First-principles data

## solid Ta(C2H6NO)2(NMe2)3 (C2H6NO has SMILES CN(C)[O-]), molecular crystal, space group P21/c, 4 formula units per primitive cell
rev-vdW-DF2 results
mean r(Ta–O): 2.037 Å
mean r(Ta–N): 2.132 Å
shortest intermolecular O···H distance: 2.26 Å
shortest intermolecular H···H distance: 2.17 Å
shortest intermolecular O···C distance: 3.15 Å